Computed values

Formula, Symmetry, Method, Result
Ni5In, "C2/m, #12", PBEsol, ΔEf -0.01 eV per atom
CoNiB2, "Pmn21, #31", PBEsol, calculated electronic band gap 0.00 eV